First-principles data

With ωB97M-V/C-PCM//B3LYP-D4, we obtain for aqueous etching of the Hf–O linkage of the cluster Hf(OH)3-OAl(OH)2(H2O), a model of doped or mixed HfO2, by H3PO4 (with 3 extra explicit water molecules and 1 M etchant, route where the new group first attaches to the metal) (remark: this method missed its lab check; the metal has fewer neighbors than in many solids, so may react far more easily than its film; the metal may hold too few waters; ωB97M-V's barriers on metals are below measured ones; forms with a further bridge, which can be much lower, were left out) a Gibbs energy barrier at 25 °C (largest rise from the reactants or any minimum reached first) of 46.5 kJ/mol and a log10 of the Eyring rate per bond in s⁻¹ (25 °C, 1 mol/L of etchant) of 4.7.